[r2SCAN with semicore states] amorphous InGaZnO4 of low density (4.75 g/cm³), Zn atom (bonded to 4 O at 1.87 to 2.14 Å), defect-free, quenched sample 4 (remark: such values missed their lab check; a learned potential made the glass): C_Q (e²qQ/h) of ⁶⁷Zn = 36.1 MHz